DFT results

With DFT-LDA, we obtain for Co4Si4Zr3 (space group Immm, orthorhombic) a magnetic moment of 0.00 μB per atom.
Calculations on LaAg2AlS4 (space group I222) with r²SCAN+rVV10 yield a formation energy of -1.23 eV per atom.
Calculations on the (0 1 1) surface plane of Hf4N9Y4 (space group Immm, orthorhombic) with r2SCAN meta-GGA yield a work function of 2.82 eV.
Calculations on BaPbS2 (space group Amm2) with DD-RSH-CAM with spin-orbit coupling yield a calculated excess of the least direct gap over the band gap by DD-RSH-CAM of 0.00 eV.
With r2SCAN meta-GGA, we obtain for karrooite (magnesium dititanate) a formation energy of -3.27 eV per atom. Measurements on MgTi2O5 (Cmcm) find a formation enthalpy of -2508.1 kJ/mol (298 K).
Calculations on the (0 0 1) surface plane of Al2O4V (space group Imma, orthorhombic) with r2SCAN meta-GGA yield a surface energy of 1.67 J/m².
With r2SCAN meta-GGA, we obtain for C2GeSn2Ta4 (space group P-6m2, hexagonal) a magnetic moment of 0.00 μB per atom.
With r²SCAN+rVV10, we obtain for the (11-20) surface plane of BF24P7Pt2 (space group R3m, rhombohedral) a surface energy of 0.09 J/m².